| Formula | Space group | System | Theory | Remark | Result |
|---|---|---|---|---|---|
| LaPt$_{4}$Pd | P$\bar{6}$m2 | - | r²SCAN+SOC | - | average DOS within approximately ±0.2 eV of the Fermi level 0.682 states/eV per atom |
| In5N2AsSb2 | Cm | - | GGA-PBEsol | - | average DOS within approximately ±0.2 eV of the Fermi level 0.122 states/eV per atom; Hill-averaged shear modulus G$_{H}$ 24.77 GPa; E$_{VRH}$ 65.98 GPa; VRH Poisson's ratio 0.332; v$_{L}$ (polycrystal) 3.945 km s⁻¹; shear sound speed (polycrystalline) 1.979 km s⁻¹ |
| ScZr$_{2}$Al | P4/mmm | - | r²SCAN | - | average DOS within approximately ±0.2 eV of the Fermi level 0.984 states/eV per atom; direction-averaged Drude plasma frequency 3.396 eV; intraband plasma frequency ω$_{p}$ (E ∥ ab) 3.308 eV; c-axis Drude plasma frequency 3.566 eV; direction-averaged ρλ 14.62 10⁻¹⁶ Ω m²; ρλ figure of merit for basal-plane transport 14.79 10⁻¹⁶ Ω m² |
| Ti$_{2}$C | Cmcm | at the lattice parameters of Ti$_{2}$O | LDA | - | average DOS within approximately ±0.2 eV of the Fermi level 0.581 states/eV per atom |
| Hf$_{4}$GaSnN$_{2}$ | P$\bar{6}$m2 | - | WC | - | average DOS within approximately ±0.2 eV of the Fermi level 0.398 states/eV per atom |
| Ta$_{5}$Si | R$\bar{3}$m | - | vdW-DF2 | - | average DOS within approximately ±0.2 eV of the Fermi level 0.832 states/eV per atom |
| B20 PtAl | P2$_{1}$3 | uniaxial [111] strain of +3.6%, laterally clamped | LDA | - | average DOS within approximately ±0.2 eV of the Fermi level 0.224 states/eV per atom |
| Sn$_{3}$Pb$_{3}$Si$_{2}$ | P3m1 | biaxial ε$_{∥}$ = -0.5%, (0001) plane | SCAN | - | average DOS within approximately ±0.2 eV of the Fermi level 0.215 states/eV per atom |
| ScHfCuZn | P4mm | - | AM05 | - | average DOS within approximately ±0.2 eV of the Fermi level 1.112 states/eV per atom |
| Nb2CSi | Imm2 | - | r²SCAN+rVV10+SOC | doubtful: the cells may differ in a second way, such as a distortion that only some of them made, so their differences needn't come from the stated change | average DOS within approximately ±0.2 eV of the Fermi level 0.266 states/eV per atom; average electron speed at the Fermi level 2.702 10⁵ m/s |
| TaRu$_{5}$Al$_{4}$ | P4/mmm | - | BLYP | - | average DOS within approximately ±0.2 eV of the Fermi level 0.631 states/eV per atom |
| MgPd$_{2}$Ga | Cmcm | - | SG4 | - | average DOS within approximately ±0.2 eV of the Fermi level 0.388 states/eV per atom |
| Na$_{2}$RuClBr$_{5}$ | I4mm | - | GGA-PBEsol | - | average DOS within approximately ±0.2 eV of the Fermi level 0.526 states/eV per atom; spin polarization around the Fermi energy -98.83 %; maximum atom-resolved spin moment 1.273 Bohr magnetons |
| Heusler HfRu$_{2}$Sn | - | - | LDA (VWN) | - | average DOS within approximately ±0.2 eV of the Fermi level 0.123 states/eV per atom |
| CaYPt2 | P4/mmm | +1.5% uniaxial strain along [001], other dimensions held | GGA-PBEsol | - | average DOS within approximately ±0.2 eV of the Fermi level 0.438 states/eV per atom; strain energy E$_{s}$ 1.829 meV atom⁻¹; applied uniaxial stress (σ > 0 for tension) 1.828 GPa |
| La3Ga2 | I4/mmm | - | GGA-PBEsol | - | average DOS within approximately ±0.2 eV of the Fermi level 1.064 states/eV per atom |